Simulation summary

Within r2SCAN+rVV10, the reaction Si2H6(g) → SiH3* + SiH3* (dissociative adsorption) at neighbouring atoms of two dimers in one row (bare Si and bare Si) on otherwise H-covered Si(001)-2×1 (2.36 nm² cell) is found to have a Si-Si distance at the transition state (a bond that the reaction forms, shorter of two) of 2.89 Å, a Si-Si distance at the transition state (a bond that the reaction forms, longer of two) of 3.04 Å, a TS bond length of the Si–Si bond that is cleaved of 2.38 angstrom and a lower bound on the imaginary frequency of the transition state of 246 cm-1.